## Cd6SSe5(10-10) in P31m, 12.8 Å slab
HSE06 results
EA: 4.17 eV

## Na6OTe2(10-10) in P-3m1, 11.8 Å slab
HSE12s results
EA: 2.91 eV

## ordered Cd0.4Hg0.6Te(100) in Imm2, 6.9 Å slab
HSE06 results
EA: 3.77 eV

## Fr2PdH6(110) in Fm-3m, 12.8 Å slab
HSE06 results
EA: 1.23 eV

## Zr2N2O in I4/mmm, (100) surface, 10.0 Å film
LDA results
EA: 3.04 eV

## YAgSnTe3(100) in P21/m, 8.5 Å slab
vdW-DF2 results
EA: 4.00 eV

## Sr2SnO4(110) in Cmce, 10.4 Å slab
PBEsol results
EA: 2.89 eV

## Na2Tl3Br5, (100)-oriented film, slab thickness of about 13 Å, surface indexed in the ordered cell
HSE12+SOC results
EA: 2.87 eV

## BaO, (10-10) film, about 8 Å thick, with Pb for the outermost Ba
rev-vdW-DF2 results
EA: 3.12 eV

## Li2O(311) in Fm-3m, 13.8 Å slab
PBEsol results
EA: 1.45 eV

## CdO, (110)-oriented film, t ≈ 11 Å, outermost Cd atoms replaced with Zn
r2SCAN results
EA: 5.13 eV

## MgCd2Hg2S5(100) in Imm2, 8.2 Å slab
r2SCAN results
EA: 4.48 eV

## GaVO4 in Cmcm, (110) surface, 13.8 Å film
SOGGA results
EA: 3.69 eV

## KLiS, (100) film, about 13 Å thick
LDA results
EA: 1.45 eV

## TiSnS4(001) in P21/c, 12.2 Å slab
OFR2 results
EA: 5.15 eV

## Sr2AsCl in R-3m, (11-20) surface, 11.1 Å film
PBEsol+D3(BJ) results
EA: 2.78 eV

## NaBeP(11-20) in P-6m2, 20.1 Å slab
HSE12s results
EA: 3.23 eV

## AuTlS2(100) in P4/mbm, 7.4 Å slab
HSE06 results
EA: 4.61 eV

## CdCo2F6(10-11) in P-31m, 13.2 Å slab
HISS results
EA: 3.45 eV

## CsSnSe3(100) in P-1, 11.8 Å slab
PBEsol results
EA: 3.90 eV

## SnPt3S8, Sn_Pt[0] (site 1 of 2) in a sheet, 36-atom simulation cell
PBEsol results
EA: 4.66 eV

## LiBaBi(100) in P4/nmm, 12.4 Å slab
HSE06 results
EA: 1.93 eV

## HfZrS2Te2, sheet
mBEEF results
EA: 5.12 eV

## LiGaSi(110) in F-43m, 4.1 Å slab
r2SCAN results
EA: 3.33 eV

## SrAgCrTe3(010) in P21/m, 8.4 Å slab
PBEsol results
EA: 4.19 eV

## InAl2P3(010) in Cc, 17.8 Å slab
HISS results
EA: 4.03 eV

## Tl2O2ClBr in Pmm2, free-standing 2D crystal, 1L
PBEsol+D3 results
remark: doubtful
EA: 6.06 eV

## TiP2S6 in R3, free-standing 2D crystal, 1L
HSE06+D3 results
EA: 4.65 eV

## InGaS2 in P21/m, (010) surface, 11.0 Å film
r2SCAN+rVV10 results
EA: 3.67 eV

## Cd3Se2Te(100) in Imm2, 13.2 Å slab
HSE06 results
EA: 4.10 eV

## ordered RbCl0.8I0.2(110) in C2/m, 13.4 Å slab
r2SCAN results
EA: 1.10 eV

## ilmenite-type ZnSnO3(0001), 14.0 Å slab
LDA results
EA: 5.48 eV